{"compound": "bare TiO2 rutile (110) surface", "system": "surface O atom (bonded to H and 2 Ti; donating an H bond to S; level with the adsorbate-free surface's top heavy atom) beside the adsorbed product of the step H2S → SH* + H* (H2S dissociates at a bond to H), adsorbed at a surface density of 0.87 × 10¹⁴ per cm²", "method": "r2SCAN on r2SCAN+rVV10 geometries", "remark": "the product may have lower forms", "O Bader charge (ground state) [e]": -1.26, "Bader charge on core-ionised O, counting the hole's positive charge [e]": -0.80}
{"compound": "bare β-Si3N4(10-10)", "system": "surface Si atom (bonded to 3 N, and to N of the adsorbate; 0.2 Å above the adsorbate-free surface's top heavy atom) beside intact adsorbed aniline, coverage 0.76 per nm²", "method": "r2SCAN+rVV10", "remark": "at best metastable, as a reacted form is lower; a bond of the surface opens", "smallest bond length d(Si–N) [Å]": 1.66, "longest Si–N bond length [Å]": 1.69, "surface–adsorbate Si–N bond length [Å]": 1.94}
{"compound": "ferroelectric orthorhombic HfO2", "system": "complex of a substitutional N impurity at the O site and a substitutional N impurity at the O site, charge +3, spin 1/2, on the O site with 3 Hf at a mean 2.10 Å and the O site with 4 Hf at a mean 2.18 Å, about C1 symmetry, nucleus: Hf with 5 O at 1.96 to 2.16 Å and 2 N at 2.24 to 2.40 Å, 2.4 Å from the atom with the most spin", "method": "r2SCAN on HSE06 geometries", "remark": "the electron may be partly the host's own; the isotropic part lacks core polarization", "Hf-177 isotropic HFCC [MHz]": -18.4, "¹⁷⁷Hf dipolar HFC A_dip (A∥ = A_iso + 2A_dip) [MHz]": 6.69}
{"compound": "silanol-terminated SiO2 (α-cristobalite, (101) face) with 4.9 single ≡Si–OH sites per nm²", "system": "O atom (in C4H12NO3Si; bonded to O and C) of the adsorbed product of the step O-SiMe2(NMe2)* + O3 → O-SiMe(NMe2)(OOOMe)* (earlier: SiMe2(NMe2)2 binds at O-H and loses NMe2 as HNMe2), adsorbed at a surface density of 0.61 × 10¹⁴ per cm²", "method": "PBEsol ΔSCF on r2SCAN+rVV10 geometries", "remark": "its lab check passed, but had no case like this; the product may have lower forms; less sure, as electrons probably drifted into a level that the hole pulls down", "binding energy E_b of the oxygen 1s level with respect to the vacuum level of the surface without adsorbates (calibrated to one measured line) [eV]": 539.49, "O 1s relative binding energy (substrate line set to zero) [eV]": 1.55}
{"compound": "Mo at the Ir Σ3 (111)[1-10] symmetric tilt GB (fcc)", "system": "one solute per 0.77 nm² of boundary area", "method": "PBEsol", "remark": "only its sign in r2SCAN was checked against measurements", "free-surface minus interface segregation energy per solute atom (Rice-Wang, negative = embrittling), with the most stable site on either fracture surface [eV]": -0.22}
{"compound": "gaseous InH(NH2)", "system": "name: amidohydridoindium", "method": "binary-encounter-Bethe (BEB) theory on G0W0 levels//ωB97X-D3(BJ)", "remark": "not checked against measurements", "incident electron energy at maximum ionization cross section [eV]": 72}
{"compound": "MFM capacitor of tetragonal (P4mm) PbTiO3 (001) with its Co-terminated CoAl(001) top and bottom electrodes shorted", "system": "16 cation planes, lower termination TiO2, upper termination PbO, CsCl-structured CoAl electrodes epitaxially strained to the film, no intermixing, single domain", "method": "RPBE on r2SCAN+rVV10 geometries", "remark": "not checked against measurements; carriers spilled into the film in r2SCAN+rVV10, so barriers and fields reflect a pinned band edge, not the interface; sensitive to spin; such voltages were far off in lab checks, mostly with the wrong sign", "V_bi at D = 0 (top electron barrier minus bottom) [V]": -0.03}
{"compound": "ordered Hf0.5Zr0.5O2", "space_group": "#7", "system": "substitutional Y impurity at the Hf site, polar orthorhombic phase, Hf and Zr in alternate (001) planes, charge 0, spin 1/2, about C1 symmetry, nucleus: Hf with 7 O at 2.09 to 2.21 Å, 2.13 Å from the atom with the most spin", "method": "DD-PBE0 on HSE06 geometries", "remark": "a lower, rearranged state exists; the defect's images may have set the spin's place; the isotropic part lacks core polarization", "Hf-177 isotropic HFCC [MHz]": -16.5, "¹⁷⁷Hf dipolar HFC A_dip (A∥ = A_iso + 2A_dip) [MHz]": -0.53}
{"compound": "Pt2Al3 intermetallic", "space_group": "#164", "system": "complex of a N interstitial defect and an Al vacancy, Al vacancy at Wyckoff 1a", "method": "RPBE", "remark": "not checked against measurements; a lower pair with a displaced host atom isn't counted; only metastable, as the same atoms are lower as a pair", "relative formation energy of N (most stable site = 0) under extreme Pt-rich conditions, at which a native defect forms at no energy cost [eV]": 0.59, "relative formation energy of N (most stable site = 0) under extreme Al-rich conditions, at which a native defect forms at no energy cost [eV]": 3.96, "formation energy above that of the most favorable N site, for chemical potentials at the middle of their allowed range [eV]": 2.00}
{"compound": "Al4Sb3As", "space_group": "P-43m", "system": "H on As's site, an ordered alloy", "method": "r2SCAN+rVV10", "nearest-neighbour distance d_NN of H (neighbour: Al), charge -2 [Å]": 1.63, "H displacement from the ideal lattice site, charge state -2 [Å]": 1.21}
{"compound": "4H-SiC", "system": "complex of a substitutional Al impurity at the Si site and a substitutional F impurity at the C site, 4H polytype, charge +2, on the C site with 4 Si at 1.89 Å and the Si site with 4 C at 1.89 to 1.90 Å, atom: Al with 3 C at 1.92 to 1.93 Å and 1 F at 2.02 Å, part of the defect", "method": "r2SCAN ΔSCF", "remark": "such values missed their lab check, which had only other elements", "Al 2p core-level shift with respect to Al_Si in the -1 charge state [eV]": 2.28, "initial-state Al 2p binding-energy shift with respect to the Al_Si defect with charge -1 [eV]": 2.13, "final-state relaxation contribution to the Al 2p BE shift (reference: Al on the Si sublattice at charge -1) [eV]": 0.15}
{"compound": "Mo2C", "space_group": "Pbcn", "system": "dissolved Cr, rich limits set by the pure elements or spontaneous vacancies, ignoring other compounds", "method": "PBEsol on r2SCAN geometries", "remark": "the same calculation in r2SCAN missed its lab check", "activation energy for Mo-vacancy-mediated diffusion at equilibrium under Mo-rich conditions, referenced to the most stable site [eV]": 5.59, "equilibrium activation energy for diffusion by the Mo vacancy mechanism, relative to its most stable site (C-rich limit) [eV]": 5.29}
{"compound": "gaseous Fe(OH)(Me-amd)", "system": "name: (N,N'-dimethylacetamidinato)(hydroxo)iron", "method": "G0W0@ωB97X-D3(BJ)//ωB97X-D3(BJ)", "remark": "not checked against measurements", "ionization energy of occupied level 31, counted from the highest, degenerate levels grouped [eV]": 21.3, "ionization energy of occupied level 32, counted from the highest, degenerate levels grouped [eV]": 23.1, "ionization energy of occupied level 33, counted from the highest, degenerate levels grouped [eV]": 23.9, "ionization energy of occupied level 34, counted from the highest, degenerate levels grouped [eV]": 26.6, "ionization energy of occupied level 35, counted from the highest, degenerate levels grouped [eV]": 29.0, "ionization energy of occupied level 36, counted from the highest, degenerate levels grouped [eV]": 29.2}
{"compound": "the aqueous cleavage of the Si-O bond of Si(CH3)F2-OSiH3 (a cluster model of a low-k organosilicate) by water (helped by H3PO4)", "system": "3 further explicit waters, etchant at 1 mol/L, associative path", "method": "LC-ωPBE-D3(BJ)/SMD//B3LYP-D4", "remark": "this method missed its lab check; the change with temperature is unreliable", "log10 of the per-bond transition state theory rate in s⁻¹ at 80 °C in 1 M etchant": 2.6, "log10 of the per-bond transition state theory rate in s⁻¹ at 160 °C in 1 M etchant": 2.6}
{"compound": "zinc-blende InP", "space_group": "#216", "system": "complex of a substitutional Mg impurity at the In site and a P vacancy, q = 0", "method": "r2SCAN", "remark": "the vacancy's electrons may be shared out unevenly", "q_Bader(In) averaged over 3 atoms 5.1 Å from the defect center [e]": 0.82, "q_Bader(P) averaged over 2 atoms 5.3 Å from the defect center [e]": -0.82, "net atomic charge from Bader analysis for one P atom 5.4 Å from the center of the defect [e]": -0.81}
{"compound": "aqueous H2O2/HF oxidation of the edge SiH2-Si bond on an H-terminated Si10 cage representing Si(100)", "system": "microsolvated by 3 additional waters, 1 M etchant with its components preassociated, oxidation in a single step", "method": "ωB97M-V/SMD//B3LYP-D4", "remark": "this method missed its lab check", "gas-phase electronic contribution to the activation free energy at 25 °C [kJ/mol]": 84.1, "implicit solvation contribution to the free energy barrier at 25 °C [kJ/mol]": -10.0, "zero-point correction to the Gibbs free energy barrier at 25 °C [kJ/mol]": -5.1, "thermal enthalpy term in the activation free energy at 25 °C [kJ/mol]": 0.3, "−TΔS contribution to ΔG‡ at 25 °C [kJ/mol]": 54.1}
{"compound": "clean Si0.5Ge0.5(100) p(2x2) slab with tilted dimers", "system": "one impact of a neutral 15 eV Ar atom, 0 K slab, normal-incidence trajectory whose line lies 0.80 Å from one Ge at the top and 1.81 Å from another Ge 1.5 Å under the top, taken at the projectile's force maximum", "method": "PBEsol on r2SCAN geometries", "remark": "not checked against measurements; one trajectory, not a mean", "E_pot relative to the resting slab plus the isolated projectile [eV]": 6.82}
{"compound": "niobium carbide NbC", "space_group": "#225", "system": "substitutional Re impurity at the Nb site", "method": "optB86b-vdW on r2SCAN geometries", "remark": "not checked against measurements", "solution energy of Re relative to bulk Re and bulk Nb [eV]": 2.69}
{"compound": "amorphous Ga-Zn oxide (Ga:Zn = 1:2)", "system": "Zn atom (with a share of the trapped electrons; neighbours O at 1.93, 2.03 and 2.07 Å; nearest metal Zn at 2.40 Å; 1.83 Å from the defect) at an O vacancy (charge 0; the missing O was bonded to 1 Ga and 3 Zn; nearest metals Zn at 1.7 Å, Zn at 1.8 Å, Zn at 1.9 Å, Ga at 3.0 Å and Zn at 3.2 Å)", "method": "r2SCAN", "remark": "such values missed their lab check; a learned potential made the glass; includes a lasting rearrangement of the glass; the sign means little, as η is near 1", "⁶⁷Zn C_Q [MHz]": 18.3, "asymmetry parameter η of the electric field gradient tensor": 0.98}
{"compound": "α-Al2O3", "space_group": "R-3c", "system": "C on O's site next to C on O's site, charge -1, spin 1/2, about C1 symmetry, nucleus: C with 1 C at 1.59 Å and 4 Al at 1.92 to 2.13 Å, part of the defect, 1.59 Å from the atom with the most spin", "method": "PBEsol on HSE06 geometries", "isotropic ¹³C hyperfine coupling constant [MHz]": 0.56, "anisotropic ¹³C HFC A_aniso (A∥ = A_iso + 2A_aniso) [MHz]": 20.2, "site spin magnetisation (Voronoi-cell integration) [electrons]": 0.194}
{"compound": "dissociation of adsorbed CH3OH to adsorbed CH3 and OH on the Mo(321) surface with CH2CHCH2 preadsorbed at a coverage of 2.7 nm⁻²", "system": "periodic surface cell of 1.11 square nanometres", "method": "optB88-vdW//rev-vdW-DF2", "remark": "the same calculation in rev-vdW-DF2 missed its lab check on clean surfaces' barriers; a structure isn't fully relaxed", "intrinsic activation energy of the surface step, from the adsorbed reactant [eV]": 0.78, "E_a,rev (from separately adsorbed products) [eV]": 2.72, "E_TS(covered) − E_TS(clean), both relative to the gas phase [eV]": 0.33}
{"compound": "amorphous ternary oxide containing indium and gallium in a mole ratio of 2 to 1", "system": "O atom (bonded to 3 In and 1 Ga; 2.49 Å from the defect) at an O vacancy (charge +2; the missing O was bonded to 2 In and 1 Ga; nearest metals Ga at 2.0 Å, In at 2.2 Å, In at 2.6 Å, In at 3.0 Å and Ga at 3.4 Å)", "method": "LAK on r2SCAN geometries", "remark": "such values missed their lab check; a learned potential made the glass", "NQCC C_Q for ¹⁷O [MHz]": 2.68}
{"compound": "BPSG with an atomic ratio B:P:Si = 3:2:14 (modeled as Si28B6P4O75)", "system": "reaction B-O + CH3OH → B-OCH3 + H-O of one molecule with one B-O bond, single reactive B–O bond (1.37 Å, chosen for low TS energy), attacked B coordinated to 3 O, leaving O coordinated to 1 B and 1 Si, making 125° with the bond, molecule sitting beside it before reacting", "method": "r2SCAN+rVV10", "remark": "the glass is a bond-switching model", "B(attacked)–O(leaving) distance [Å]": 1.43, "separation between the B under attack and the incoming molecule's O [Å]": 1.69, "distance between the O of the molecule and the transferred H [Å]": 0.97, "distance d(O–H) between the leaving and transferred atoms [Å]": 2.37}
{"compound": "amorphous ternary oxide containing indium and gallium in a mole ratio of 1 to 2", "system": "H atom (of a hydroxyl; nearest O at 0.984 and 1.84 Å; its O has In at 2.22 Å (which has 6 O), In at 2.24 Å (7 O), In at 2.35 Å (6 O)) at interstitial H (charge +1; as a hydroxyl; nearest metals Ga at 2.4 Å, In at 2.6 Å, In at 2.7 Å, In at 2.9 Å and Ga at 3.1 Å)", "method": "LAK on r2SCAN geometries", "remark": "such values missed their lab check, which had only other elements; a learned potential made the glass", "²H C_Q [MHz]": 0.232, "asymmetry parameter η of the electric field gradient tensor": 0.05}